DFT results

Formula & Symmetry & Case & Method & Result \\
\hline
tetragonal Ti₂PdSi₂ & P4/mbm & - & HSE06 & atomic volume 15 Å^3/atom \\
RbScS₂ & - & (112̄0) slab, about 10 Å thick, with potassium in place of the outermost rubidium & HISS & theoretical VBM–CBM gap 3.2 eV \\